Calculated properties

tetragonal niobium selenide Nb₅Se₄ (I4/m, #87), substitutional yttrium on the niobium site (7-fold site), on 1 of 15 sublattice sites
functional: PBEsol
D(E) averaged from about 0.4 eV below to about 0.4 eV above E_F: 0.520 states/eV per atom

orthorhombic Pb2 S1 Se2 Sn1 (Imm2, #44), (1 0 0) surface, film 8.5 angstroms in thickness
functional: HSEsol
calculated band-gap energy: 1.38 eV

orthorhombic B1 Ca2 F1 N2 (Pnma, #62)
functional: PBEsol
enthalpy of formation: -1.92 eV per atom

tetragonal intermetallic Sc₂ZrIr₉ (P4/mmm, #123), neutral iridium vacancy defect (site 3 of 4), 24-atom supercell, referenced to the pure elements
functional: r2SCAN+D3(BJ)+SOC
remark: doubtful: it includes the strain energy of another functional's geometry
formation energy: 2.75 eV

tetragonal intermetallic Ti₂TaSn (P4₂/mmc, #131), neutral titanium vacancy defect, periodic cell with 32 atoms
functional: HSE06
D(E) averaged from about 0.4 eV below to about 0.4 eV above E_F: 0.967 states/eV per atom

monoclinic As5 Ga3 In3 P1 (Pm, #6), neutral antisite indium on the gallium sublattice (site 2 of 3), 24-atom supercell, referenced to the pure elements
functional: PET-OMat-S (machine-learned potential)
formation energy: 0.27 eV

orthorhombic scandium aluminum indium nitride Sc₄AlInN₆ (Cmmm, #65)
functional: MS2
remark: doubtful: it includes the strain energy of another functional's geometry
enthalpy of formation: -1.47 eV per atom

orthorhombic intermetallic SrPdIn₂Ga₂ (Cmc2₁, #36)
functional: r2SCAN
mass per unit volume: 6.959 g/cc
average nearest-neighbor distance ⟨d_NN⟩: 2.799 Å
a: 4.435 Å
b lattice parameter: 16.90 Å
c: 7.170 Å
average distance between each In atom and its closest neighbour: 2.698 Å

monoclinic Re1 S2 Se2 W1 (Cm, #8)
functional: r2SCAN+D3(BJ)
a: 12.87 Å
b lattice parameter: 3.214 Å
c: 5.604 Å
mass per unit volume: 8.543 g/cc
average nearest-neighbor distance ⟨d_NN⟩: 2.424 Å
lattice parameter β (conventional cell): 96.93 degrees

monoclinic gallium telluride Ga₂Te₅ (C2/m, #12), 2D sheet, 1-layer slab
functional: r2SCAN+D3(BJ)
VBM depth below vacuum: 5.14 eV

monoclinic Fe1 P1 Se1 (P2₁/c, #14), neutral phosphorus vacancy defect, periodic cell with 48 atoms
functional: r2SCAN
remark: doubtful: the cells may differ in a second way, such as a distortion that only some of them made, so their differences needn't come from the stated change
calculated energy gap between occupied and unoccupied states: 0.530 eV

monoclinic magnesium osmium oxide MgOsO₄ (P2/c, #13)
functional: vdW-DF2
D(E) averaged from about 0.4 eV below to about 0.4 eV above E_F: 0.598 states/eV per atom

tetragonal intermetallic Ta₃VW₄ (P4/mmm, #123), (1 1 0) surface, film 11.2 angstroms in thickness
functional: r2SCAN
remark: doubtful
D(E) averaged from about 0.2 eV below to about 0.2 eV above E_F: 0.838 states/eV per atom

monoclinic tantalum niobium carbide Ta₄Nb₂C₅ (C2/m, #12)
functional: LDA
D(E) averaged from about 0.4 eV below to about 0.4 eV above E_F: 0.346 states/eV per atom

UCuGa (P63/mmc), (10-10) surface, 4.0 Å film
functional: PBEsol+SOC
WF: 4.63 eV

tetragonal hafnium zirconium carbide HfZr₂C₃ (I4/mmm, #139), (1 1 0) surface, film 9.3 angstroms in thickness
functional: MS-PBEl
remark: doubtful: it includes the strain energy of another functional's geometry
surface formation energy: 1.64 J m⁻²